DFT results

At the HSE06 with spin-orbit coupling level, SbAsTe2S in R3m shows a Rashba character of the spin texture around the valence band maximum in HSE06 of 100 %.